First-principles data

## CsPdF4 [C2/c], (100) surface
r2SCAN results
remark: may be polar
surface energy: 0.93 J/m²

## W2Al4Si [C2/m], (114) surface
r2SCAN results
surface energy: 1.92 J/m²

## Ga3Ni8Ti5 [Pm-3m], (1 1 0)-oriented surface, spin-restricted
PBEsol results
surface energy: 1.84 J/m²

## Na2MgMn2P2F2 [P-3m1], (01-13) surface
r2SCAN results
surface energy: 0.70 J/m²

## RbAl(SeO4)2 [P-3], (11-22) surface
r2SCAN results
surface energy: 0.46 J/m²

## TiTaB2N [P3m1], (10-12) surface
PBEsol results
surface energy: 3.06 J/m²

## Mn2Ti4N [Fd-3m], (1 1 0)-oriented surface
r2SCAN results
surface energy: 2.09 J/m²

## Al19Co6 [C2/m], (0 1 0)-oriented surface, spin-restricted
r2SCAN results
surface energy: 1.40 J/m²

## Zr3N [P6322], (21-31)-oriented surface
r2SCAN results
surface energy: 2.07 J/m²

## Re3Fe4Pd [P-6m2], (11-20) surface
r2SCAN results
surface energy: 2.61 J/m²

## KRb2I2 [P4/nmm], (1 1 0)-oriented surface
r²SCAN+rVV10 results
surface energy: 0.14 J/m²

## W4HfC5 [R3m], (01-18)-oriented surface
r2SCAN results
surface energy: 3.19 J/m²